Simulation summary

1. an adatom of Sn on free-standing monolayer InSe: DFT-HSE06 (remark: such values missed their lab check) transition level above valence band (+2/+1) 0.53 eV, transition level below conduction band (+2/+1) 1.74 eV, transition level relative to the vacuum level (+2/+1) -5.90 eV, transition level above valence band (+1/0) 1.47 eV, transition level below conduction band (+1/0) 0.79 eV, transition level relative to the vacuum level (+1/0) -4.96 eV
2. YAG (YAG) (space group Ia-3d, No. 230), Fe$_{Y}$: r2SCAN with HSE06 band edges (remark: less sure for a partly filled d or f shell; the host's gap may be too narrow; this method missed its lab check) transition level above valence band (+1/0) 0.96 eV, transition level below conduction band (+1/0) 5.29 eV, transition level above valence band (0/-1) 3.45 eV, transition level below conduction band (0/-1) 2.80 eV
3. zirconium silicate (ZrSiO$_4$) (space group I4$_1$/amd, No. 141), H$_{i}$, net spin moment: 0 μB for charge +1, 1 μB for charge 0: HISS (remark: one charge is never the lowest (negative U); this method missed its lab check) transition level above valence band (+1/0) 6.38 eV, transition level below conduction band (+1/0) 1.04 eV
4. ordered Hf$_{0.5}$Zr$_{0.5}$O$_2$ (space group Cmmm, No. 65), Ag$_{i}$: DD-RSH-CAM (remark: a lower state may be missing; the carriers may be the host's own; less sure for a partly filled d or f shell; this method missed its lab check) transition level above valence band (+3/+2) 1.53 eV, transition level below conduction band (+3/+2) 4.99 eV, transition level above valence band (+2/+1) 2.20 eV, transition level below conduction band (+2/+1) 4.32 eV, transition level above valence band (+1/-1) 5.52 eV, transition level below conduction band (+1/-1) 1.00 eV
5. hafnium silicate (HfSiO$_4$) (space group I4$_1$/amd, No. 141), Cu$_{i}$: r2SCAN with HSE06 band edges (remark: a lower state may be missing; less sure for a partly filled d or f shell; the carriers may be the host's own; the host's gap may be too narrow) transition level above valence band (+2/+1) 2.08 eV, transition level below conduction band (+2/+1) 5.17 eV, transition level above valence band (+1/-1) 5.63 eV, transition level below conduction band (+1/-1) 1.61 eV
6. Bi$_3$SbTe$_6$ (space group R-3m, No. 166), Mg$_{i}$, atomically ordered alloy: HSE06 + a hydrogenic model with r2SCAN's band mass (remark: a lower state may be missing; spin-orbit coupling matters here, and is left out; this method missed its lab check) transition level above valence band (+2/+1) 0.72 eV, transition level below conduction band (+2/+1) 0.00 eV, transition level above valence band (+1/0) 0.72 eV, transition level below conduction band (+1/0) 0.00 eV
7. ordered Ga$_{0.125}$Al$_{0.875}$N (space group Cm, No. 8), Ca$_{Al}$, ordered alloy, Wyckoff position 2a, coordinated by 4 N at an average distance of 1.90 Å: DD-RSH-CAM (remark: a charge may not be stable; a lower state may be missing; this method missed its lab check) transition level above valence band (+2/+1) 0.10 eV, transition level below conduction band (+2/+1) 5.89 eV
8. α-gallium nitride, V$_{N}$–Be$_{Ga}$ center, net spin moment: 0 μB for charge +2, 1 μB for charge +1: DFT-r2SCAN (remark: one charge is never the lowest (negative U); this method missed its lab check) transition level above valence band (+2/+1) 0.52 eV, transition level below conduction band (+2/+1) 1.85 eV
9. magnesium aluminate spinel, Sb$_{Al}$: r2SCAN with HSE06 band edges (remark: an unsure finite-size correction; the host's gap may be too narrow) transition level above valence band (+2/0) 4.09 eV, transition level below conduction band (+2/0) 3.09 eV
10. rutile SnO2 (space group P42/mnm), Mo on Sn's site, net spin 0 μB at charge +2 and 1 μB at charge +1: DD-r2SCAN transition level above valence band (+2/+1) 1.58 eV, transition level below conduction band (+2/+1) 2.41 eV
11. an adatom of Sc on free-standing monolayer 2H-MoTe2: r2SCAN+rVV10 (remark: the same atoms are lower as another defect; such values missed their lab check) transition level above valence band (+1/0) 0.76 eV, transition level below conduction band (+1/0) 0.41 eV, transition level relative to the vacuum level (+1/0) -4.31 eV, transition level above valence band (0/-1) 1.39 eV, transition level below conduction band (0/-1) -0.22 eV, transition level relative to the vacuum level (0/-1) -3.69 eV
12. Ga3AlP4 (space group P-43m), Pt on Al's site, an ordered alloy: r2SCAN with HSE06 band edges (remark: spin-orbit coupling matters here, and is left out; less sure for a partly filled d or f shell; a charge may not be stable) transition level above valence band (+2/+1) 0.07 eV, transition level below conduction band (+2/+1) 2.21 eV, transition level above valence band (-2/-3) 2.17 eV, transition level below conduction band (-2/-3) 0.11 eV